When WRh3 (space group P6_3/mmc) is calculated with RPA@r²SCAN, the E_f is -0.29 eV per atom.

When V10CrMo (space group C2/m) is calculated with LDA (remark: doubtful: it includes the strain energy of another functional's geometry), the energy relative to the composition-weighted average of V5Cr and V5Mo in their Cmmm forms is 5.210 meV/atom.

When Mg3Hg3S4Te2 (space group P3m1) is calculated with HSE06, the cell volume per atom is 27.6 A^3/atom.

When CsRbCd2P2 (space group P4mm) is calculated with rev-vdW-DF2, the harmonic average of the effective mass of holes over crystal directions is 0.470 mₑ.

When ordered Cd0.5Zn0.5S0.25Se0.75 (space group P3m1) is calculated with r2SCAN, the m_e* is 0.13 mₑ.

When NbCo5 (space group Cmmm) (fixed NbIr5 cell) is calculated with PBEsol, the net spin moment is 1.05 Bohr magnetons per atom.

When HgNi (space group Pm-3m) (-2.25% biaxial strain in the (001) plane, other dimensions held) is calculated with vdW-DF2 (remark: without LO-TO splitting), the highest phonon wavenumber at q = 0 (without LO–TO splitting) is 148 cm^-1.

When CaZnO2 (space group P4/mmm) is calculated with MACE-MPA-0 (machine-learned potential), the shear modulus (VRH average) is 54.80 GPa, the VRH-averaged elastic modulus E is 141.9 GPa, the stiffness matrix element C11 is 249.1 GPa, the stiffness matrix element C12 is 175.7 GPa, the stiffness matrix element C13 is 14.86 GPa and the stiffness matrix element C33 is 190.9 GPa.

When Cd2La2CuAgP4 (space group Cm) (fixed Mg2La2CuAgP4 cell) is calculated with r²SCAN+rVV10, the theoretical direct band gap is 0.584 eV.

We ran LDA on CH2N4 (space group P1) and found that its cell volume per atom is 9.5 A^3/atom.

We ran HSE06 on beta-Ga2Se3 (space group Cc) (+4.5% biaxial strain in the (010) plane) and found that its theoretical VBM–CBM gap is 1.87 eV. When unstrained Ga2Se3 (β, Cc) is measured, the band gap is 1.96 eV (300 K, indirect, electroabsorption).

When In3Ga2P2Sb3 (space group C2) (-1.6% biaxial strain in the (010) plane) is calculated with r2SCAN (remark: without LO-TO splitting), the highest phonon wavenumber at q = 0 (without LO–TO splitting) is 341 cm^-1.